[PBEsol+DMFT at 600 K, paramagnetic] Ti3GeN [Cmcm, no. 63]: DMFT quasiparticle mass enhancement m*/m_b = 1.18, electronic specific heat coefficient γ per formula unit from dynamical mean-field theory = 7.1 mJ/(mol K²), instantaneous local moment (DFT+DMFT) = 1.586 Bohr magnetons, local magnetic moment at long times in dynamical mean-field theory = 0.08 Bohr magnetons, theoretical paramagnetic-phase band gap from dynamical mean-field theory = 0.0 eV
[r2SCAN] Al2SiSe [I-42d]: compression modulus = 65 GPa
[HSE06] Mn2AlCr3Se8 [R-3m, no. 166]: theoretical minimum vertical gap between the valence and conduction bands = 1.93 eV
[r2SCAN] FeInSn [Fddd, no. 70]: modulus of rigidity (G) = 38 GPa, tensile modulus = 98 GPa